First-principles data

Calculations on the (10$\bar{1}$0) NiBaGe$_{2}$ surface (R$\bar{3}$m) (11.7 Å thick film) with HSE06 yield a D(E) averaged from about 0.2 eV below to about 0.2 eV above E$_{F}$ of 0.247 states/eV per atom.

With r²SCAN, we obtain for the (10$\bar{1}$0) Pd$_{7}$Rh$_{2}$ surface (P$\bar{3}$1m) (12.3 Å thick film) a D(E) averaged from about 0.2 eV below to about 0.2 eV above E$_{F}$ of 1.933 states/eV per atom.

Calculations on monoclinic VTe2 (C2/m) with rMS-RPBEl yield a D(E) averaged from about 0.2 eV below to about 0.2 eV above E$_{F}$ of 0.523 states/eV per atom, a spin polarization ratio near the Fermi energy of 50.91 % and a max. atomic spin moment m$_{s}$ of 1.821 μ_B.

Calculations on the (010) Ti$_{2}$HfSe surface (Cmcm) (14.6 Å thick film) with r²SCAN yield a D(E) averaged from about 0.2 eV below to about 0.2 eV above E$_{F}$ of 0.898 states/eV per atom.

With r²SCAN, we obtain for CuCo$_{4}$Ti$_{5}$ (P4/mmm) a D(E) averaged from about 0.2 eV below to about 0.2 eV above E$_{F}$ of 0.643 states/eV per atom, a spin polarization ratio near the Fermi energy of 41.78 % and a max. atomic spin moment m$_{s}$ of 1.453 μ_B.

Calculations on the (110) MoTi$_{5}$ surface (P$\bar{1}$) (5.3 Å thick film) with HSEsol yield a D(E) averaged from about 0.2 eV below to about 0.2 eV above E$_{F}$ of 0.806 states/eV per atom.

With BEEF-vdW, we obtain for the (11-20) surface of Ta4C2N (R-3m) (4.7 Å film) a D(E) averaged from about 0.2 eV below to about 0.2 eV above E$_{F}$ of 0.582 states/eV per atom.

Calculations on the (100) surface of Ti2Se (C2/m) (6.9 Å film) with PBEsol yield a D(E) averaged from about 0.2 eV below to about 0.2 eV above E$_{F}$ of 1.358 states/eV per atom.

With LDA, we obtain for the (010) AlZnZr$_{2}$ surface (Amm2) (8.4 Å thick film) a D(E) averaged from about 0.2 eV below to about 0.2 eV above E$_{F}$ of 1.247 states/eV per atom.

Calculations on the (110) surface of CoAgCu4 (P4mm) (5.5 Å film) with PBEsol yield a D(E) averaged from about 0.2 eV below to about 0.2 eV above E$_{F}$ of 0.670 states/eV per atom and a max. atomic spin moment m$_{s}$ of 1.755 μ_B.

With HSE06, we obtain for the (100) Sn$_{2}$InPdBa surface (I4mm) (4.8 Å thick film) (remark: doubtful) a D(E) averaged from about 0.2 eV below to about 0.2 eV above E$_{F}$ of 0.342 states/eV per atom.

With LDA, we obtain for IrRb$_{2}$O$_{2}$F$_{4}$ (C2/m) a D(E) averaged from about 0.2 eV below to about 0.2 eV above E$_{F}$ of 0.552 states/eV per atom, a spin polarization ratio near the Fermi energy of 96.00 % and a max. atomic spin moment m$_{s}$ of 0.394 μ_B.

With rev-vdW-DF2, we obtain for the (101) surface of CaPd2Au4 (I4/mmm) (8.4 Å film) (remark: doubtful) a D(E) averaged from about 0.2 eV below to about 0.2 eV above E$_{F}$ of 0.392 states/eV per atom.

Calculations on the (100) WTa$_{2}$ZrC$_{4}$ surface (I$\bar{4}$m2) (8.9 Å thick film) with PBEsol yield a D(E) averaged from about 0.2 eV below to about 0.2 eV above E$_{F}$ of 0.413 states/eV per atom.

Calculations on Nb$_{2}$Hf$_{2}$C$_{3}$ (C2/m) with PBEsol yield a D(E) averaged from about 0.2 eV below to about 0.2 eV above E$_{F}$ of 0.302 states/eV per atom, a Hill-averaged shear modulus G$_{H}$ of 146.1 GPa, a Young's modulus (Voigt–Reuss–Hill average) of 359.0 GPa, a ν (Hill average) of 0.229, a longitudinal wave speed c$_{L}$ in a polycrystal of 6.306 km/s and a speed of sound (shear waves, polycrystal) of 3.740 km/s.

With PBEsol, we obtain for the (10$\bar{1}$0) C14 Laves phase Cd$_{2}$Yb surface (15.4 Å thick film) a D(E) averaged from about 0.2 eV below to about 0.2 eV above E$_{F}$ of 1.727 states/eV per atom.